Simulation summary

With DFT-LDA, we obtain for the (001) tetragonal gamma-lithium aluminum oxide surface (7.8 Å film) a valence band maximum below the vacuum level of 6.6 eV. Calculations on a sheet of magnesium calcium zinc chloride Mg4CaZnCl12 with PBE+D3(BJ) yield a valence band maximum below the vacuum level of 8.1 eV.